## α-quartz silicon(IV) oxide, complex of a Sn-on-Si substitution and a Ge-on-Si substitution, total spin moment of 1 μB in the -1 charge state and 0 μB in the -2 charge state
DD-r2SCAN results
remark: the same atoms are lower as another defect; such barriers missed their lab check, and real ones can be far lower
electron capture barrier E_b (classical, CCD, initial charge state q = -1): 0.07 eV
E_b (Marcus), electron capture, q = -1: 0.06 eV

## the aqueous cleavage of the Si-N bond of Si(OH)3-NHSiH3 (a cluster model of silicon nitride) by F⁻, 2 further explicit waters, etchant at 1 mol/L, associative path
ωB97M-V/C-PCM//B3LYP-D4 results
remark: this method missed its lab check; the change with temperature is unreliable; ωB97M-V's Si-N barriers are far below those from measured etch rates
log10 of the reaction rate per bond in 1/s from the Eyring equation at 80 °C with 1 M etchant: 3.6

## a-InGaZnO (In:Ga:Zn = 1:1:2), O atom (of a hydroxyl; neighbours Zn at 1.97 Å (which has 4 O), Zn at 2.00 Å (4 O), Zn at 2.38 Å (4 O); H at 0.982 Å; 0.98 Å from the defect) at interstitial H (charge +1; as a hydroxyl; nearest metals Zn at 2.3 Å, Zn at 2.4 Å, Ga at 2.8 Å, Zn at 3.1 Å and Ga at 3.2 Å), smeared by 1 eV, energy axis anchored to the peak position measured for ZnO
r2SCAN with half a core hole results
remark: not checked against measurements; a learned potential made the glass
O K-edge XAS peak cross-section (1st of 3 peaks): 1.09 Mb
O K-edge XANES peak height (absolute cross section, 2nd of 3 peaks): 0.95 Mb
oxygen K-edge X-ray absorption cross section at peak 3 of 3: 0.49 Mb

## HfSi2 (Cmcm), interstitial N next to a vacancy of Hf
PBEsol + defect scattering theory results
remark: not checked against measurements
orientationally averaged specific residual resistivity (dilute limit): 73.2 μΩ cm per at.%

## indium gallium zinc oxide (P2/m), complex of Zn on the Ga site and a Sn-on-Ga substitution, Ga/Zn order: rows, net charge: +1, spin: 1/2, symmetry: ~C1
DD-PBE0 on HSE06 geometries results
total spin population on the Ga atoms: -0.01 electrons
total spin population on the In atoms: 0.00 electrons
total spin population on the O atoms: 1.00 electrons
total spin population on the Sn atoms: 0.00 electrons
total spin population on the Zn atoms: 0.01 electrons

## near-interface trivalent silicon (two Si back bonds, one O back bond), HfSiO4 on Si(001), 0.7 Å into the Si from interface 1, the upper (001) face of Si against HfSiO4, total charge -1, reaction: Si-H + H in a bond of the channel → bare Si + H2
HSE06 results
remark: one path at one site in one model; the bonds that change differ from those named; this method missed its lab check
back-reaction barrier, E_b,rev: 0.20 eV

## monoclinic HfO2 (P21/c), C on O's site next to Sn on Hf's site, on the O site with 3 Hf neighbours at a mean 2.08 Å, net spin 1 μB at charge +1 and 2 μB at charge 0
DD-r2SCAN results
remark: one charge is never the lowest (negative U); the spin is unsure; the host also self-traps holes; such values missed their lab check
vertical emission energy for recombination of a valence band hole with the defect in charge state 0: 0.98 eV

## 4H-carborundum (P63mc), complex of a vanadium-on-Si substitution and C on the Si site, 4H polytype, charge -1, spin 1, on the quasi-cubic site of Si and the quasi-cubic site of Si, about C1 symmetry, nucleus: Si with 4 C at 1.85 to 1.90 Å, 3.03 Å from the atom with the most spin
HSE06 results
remark: the isotropic part lacks core polarization
²⁹Si A-tensor principal component of least magnitude: -15.6 MHz
intermediate-magnitude principal value of the ²⁹Si hyperfine tensor: -16.1 MHz
²⁹Si principal hyperfine coupling constant of largest magnitude: -18.3 MHz

## an O vacancy near the interface of orthorhombic Hf0.5Zr0.5O2(100) on amorphous Al2O3, 1.0 Å into the amorphous Al2O3 from interface 2, at a site bonded to 2 Al + 1 Zr, Fermi level at the VBM of orthorhombic Hf0.5Zr0.5O2, against O2 molecules
HSE06 results
remark: one site in one model; a lower structure may be missing; not checked against measurements
E_form(q = +2): -0.80 eV

## N on O's site near the interface of SiO2 on Si(001), site in the amorphous SiO2 film, 1.3 Å off interface 2, CN = 2 (Si)
HSE06 results
remark: one site in one model; shallow levels aren't counted; includes a wider rearrangement of the stack
stable charge state throughout the Si band gap: -1 e

## amorphous In-Zn oxide (In:Zn = 5:1), metal atom (of those within 4 Å) whose 1s level changes most at interstitial H (charge +1)
HSE06 ΔSCF on r2SCAN geometries results
remark: not checked against measurements; a learned potential made the glass; some sites include a lasting rearrangement of the glass
1-standard-deviation spread of the In 3d XPS chemical shift over the 21 sites at which that atom is indium: 0.25 eV
1-standard-deviation spread of the Zn 2p XPS chemical shift over the 7 sites at which that atom is zinc: 0.38 eV

## O vacancy with added NH near the interface of SiO2 on Si0.5Ge0.5(001) strained to Si, 0.3 Å from interface 1 on the Si0.5Ge0.5 side
HSE06 results
remark: one site in one model; one charge is only metastable; the passivant doesn't stay bonded at the defect; its rebonding leaves an atom further out short of a bond; this method missed its lab check
0/-1 CTL relative to the Si0.5Ge0.5 VBM: 3.44 eV
0/-2 CTL relative to the Si0.5Ge0.5 VBM: 2.01 eV

## fully F-covered Si(111) (one terminal F per top Si), N atom (bonded to 2 C, and to Si of the surface) of intact adsorbed pyridine, coverage = 0.87/nm2
PBEsol ΔSCF on r2SCAN+rVV10 geometries results
remark: not checked against measurements; an idealized termination
N 1s chemical shift relative to N bonded to 2 C in gas-phase C5H5N: 2.30 eV

## cobalt metal (Fm-3m), [011] step on the (100) surface, stepped (5 -1 1) face without reconstruction, monolayer steps, 6.1 Å terrace width, 7-coordinate Co atom counting bonds up to 2.94 Å
PBEsol results
displacement u_⊥ from the bulk lattice site (normal to the vicinal plane, positive outwards): -0.10 angstrom
average bond length change relative to bulk: -2.0 %
mean energy of the filled d states (E_F set to zero): -2.03 eV
atomic magnetic moment: 1.81 μ_B

## β-trisilicon tetranitride (P63/m), Ag-on-Si substitution, charge -2, spin 1/2, about Cs symmetry, nucleus: Si with 4 N at 1.67 to 1.74 Å, 3.06 Å from the atom with the most spin
DD-PBE0 on HSE06 geometries results
integrated spin magnetization in the atom's Voronoi volume: 0.010 electrons

## the reaction CH2C(O)CHC(CH)O* + O* → CH2C(O)CHC(C)O* + OH* on Rh(100)
RPBE//rev-vdW-DF2 results
transition-state energy relative to the separately adsorbed reactants: 1.08 eV